First-principles data

La₂MgNbO₆ in P2₁/c, start: r²SCAN | DFT (r2SCAN) | energy gap Eg of the r²SCAN calculation used as input to G₀W₀: 0.63 eV
Sc₃MnC₄ in Immm | r²SCAN | max. atomic moment: 2.56 μB | μ_0M_s: 0.00 T | abs((N_↑ − N_↓)/(N_↑ + N_↓)) at EF: 0.00 % | energy change from FM to the most stable non-FM ordering: -43 meV per magnetic atom
InAlSb₂ in P4̄m2, face: (1 1 2) | a search for surface states (r2SCAN+rVV10) | calculated surface band gap: 0.90 eV
MnPt₅Si in P4/mmm, neutral missing Mn atom (v_Mn), Mn-rich | r²SCAN | E_form: 3.37 eV
HgSb₂ in P3̄m1 | HSE | calculated electronic band gap: 0.00 eV
cubic Y2O3 in Ia-3 | the study of doping limits (r2SCAN, against HSE06's band edges) | n-type Fermi-level pinning position below the conduction band edge: 0.02 eV | p-type doping limit above the VBM: 0.64 eV
Lu2O2(O2) in C2/m, interstitial Cl | r2SCAN, against HSE06's band edges | position of the defect's donor level below E_CBM: 4.81 eV | acceptor transition level relative to the valence band maximum: 1.35 eV | deepest defect transition level, from the nearer of the VBM and CBM: 1.35 eV
mcbirneyite (Cu₃V₂O₈) | r2SCAN+U | magnetization M: 0.00 Bohr magnetons per atom
NaFe(SO₄)F in C2/c | r2SCAN+U | max. atomic moment: 3.40 μB | μ_0M_s: 0.00 T | energy change from FM to the most stable non-FM ordering: -18 meV per magnetic atom
zinc-blende SnGe | r²SCAN | formation energy: 0.03 eV per atom
Hf7MoO16 in Fm-3m | r2SCAN0 | magnetization M: 0.00 Bohr magnetons per atom
RbScS2 in R-3m | r2SCAN+rVV10 | elastic shear modulus: 34 GPa | modulus of elasticity: 85 GPa
MgTi₅N₆ in C2/m | r²SCAN | incompressibility: 274 GPa
Sc₆MnSb₂ in P6̄2m, (101̄0)-oriented surface | r²SCAN | work function Φ: 3.41 eV
In2GeSe in I-42d | G0W0 with spin-orbit coupling | calculated electronic band gap: 0.32 eV
AgCuIn₂Te₂Se₂ in C2 | HSE | calculated electronic band gap: 0.78 eV